DFT results

[LDA] monoclinic Sb2S3 [P21/c, No. 14], atomically thin sheet, 4 layers: valence band maximum below the vacuum level = 5.74 eV
[HSE06] (110)-oriented orthorhombic PdRb2F3Cl surface [Amm2, No. 38], 5.3 Å film: valence band maximum below the vacuum level = 6.07 eV
[mTASK] MgCd2S2Se [Imm2], (100) surface, 4.1 Å film: valence band maximum below the vacuum level = 6.21 eV
[rev-vdW-DF2] orthorhombic As5P [Aem2, No. 39], atomically thin sheet, 1 layer (remark: doubtful): valence band maximum below the vacuum level = 4.46 eV
[rSCAN] Mg2Cd2HgS5 [Cm], (010) surface, 4.1 Å film: valence band maximum below the vacuum level = 6.47 eV
[PBEsol] (11-20)-oriented rhombohedral AuNa2Rb3Sb2 surface [R-3m, No. 166], 11.5 Å film: valence band maximum below the vacuum level = 2.73 eV
[HSE06] BiCuO3, (100)-oriented slab, about 10 Å thick (on the ordered crystal's own axes), with P for the outermost Bi (remark: doubtful): valence band maximum below the vacuum level = 6.95 eV
[r2SCAN+rVV10] (001)-oriented tetragonal NiBa2N2 surface [I4/mmm, No. 139], 18.9 Å film: valence band maximum below the vacuum level = 1.63 eV
[PBEsol] Cd3STe2 [P3m1], (11-20) surface, 6.6 Å film: valence band maximum below the vacuum level = 5.45 eV
[PBEsol+D3(BJ)] (11-20)-oriented rhombohedral Cd4NaP3 surface [R-3m, No. 166], 10.8 Å film: valence band maximum below the vacuum level = 4.45 eV
[PBEsol] (010)-oriented monoclinic ordered Hg0.5Zn0.5S surface [Cm, No. 8], 5.9 Å film: valence band maximum below the vacuum level = 5.77 eV
[optB86b-vdW] (101)-oriented tetragonal PbCsCl2Br surface [P4/mbm, No. 127], 9.4 Å film: valence band maximum below the vacuum level = 6.05 eV
[PBEsol] FrRbCu2Te2 [Cm], (010) surface, 4.3 Å film: valence band maximum below the vacuum level = 4.19 eV
[PBEsol] (100)-oriented tetragonal Zn5S2SeTe2 surface [I-4m2, No. 119], 4.0 Å film: valence band maximum below the vacuum level = 5.11 eV
[PBEsol] (010)-oriented monoclinic Al3In2P3As2 surface [Cm, No. 8], 6.1 Å film: valence band maximum below the vacuum level = 5.40 eV
[HSE06] YTaN2O [Pnma], (100) surface, 5.7 Å film: valence band maximum below the vacuum level = 5.30 eV
[TASK] (010)-oriented beta-RbSiH3 surface, 13.4 Å film: valence band maximum below the vacuum level = 3.94 eV
[r2SCAN] (110)-oriented monoclinic La2Si2O7 surface [C2/m, No. 12], 17.0 Å film: valence band maximum below the vacuum level = 5.63 eV
[r2SCAN] ZrSi2O6 [C2/c], (001) surface, 7.6 Å film: valence band maximum below the vacuum level = 6.84 eV
[HSE06] (010)-oriented monoclinic Al2NP surface [Cm, No. 8], 3.5 Å film: valence band maximum below the vacuum level = 6.51 eV
[LDA] orthorhombic InSbTe3 [Pnma, No. 62], atomically thin sheet, 4 layers: valence band maximum below the vacuum level = 5.12 eV
[r2SCAN] monoclinic Ti2ZrHfS8 [C2/m, No. 12], atomically thin sheet, 2 layers: valence band maximum below the vacuum level = 6.36 eV
[vdW-DF2] (11-20)-oriented trigonal AlIn3N3P surface [P3m1, No. 156], 8.9 Å film: valence band maximum below the vacuum level = 4.89 eV
[r2SCAN] (010)-oriented monoclinic HgCu2GeS3Te surface [Cm, No. 8], 7.9 Å film: valence band maximum below the vacuum level = 5.61 eV